First-principles data

In3PSb2 in P-3m1 / MS-B86bl (remark: doubtful: it includes the strain energy of another functional's geometry) / ΔE_f 0.0 eV per atom
Sc2TiZn3 in P4/mmm / LDA (remark: doubtful: it includes the strain energy of another functional's geometry) / ΔE_f -0.3 eV per atom
HfZrVTe2Se4 in P1 / r2SCAN+D3(BJ)-ATM (remark: doubtful: it includes the strain energy of another functional's geometry) / ΔE_f -1.1 eV per atom
Ca4Mg6Zn3In in P1 / PET-MAD-S 1.6 (machine-learned potential) / ΔE_f -0.2 eV per atom
MgCd5Y3Ag3 in Imm2 / PBEsol / ΔE_f -0.3 eV per atom
Al3PAsSb in C222 / mBEEF (remark: doubtful: it includes the strain energy of another functional's geometry) / ΔE_f -0.5 eV per atom
Ti6WO12 in R-3 / PBEsol / ΔE_f -2.8 eV per atom
Ti2Cu3Al in Cmmm / PET-OMat-S (machine-learned potential) / ΔE_f -0.1 eV per atom